We ran DD-PBE0 on HSE06 geometries on Sc_{Zr}–Sc_{Zr} in monoclinic ZrO2 (P21/c, No. 14) (charge -1, spin 1/2, about C1 symmetry, nucleus: Zr with 7 O at 2.05 to 2.24 Å, 2.24 Å from the atom with the most spin) (remark: this charge is never the stable one) and found that its quadrupolar coupling constant of ⁹¹Zr is -32.5 MHz and its site spin magnetisation (Voronoi-cell integration) is -0.013 electrons.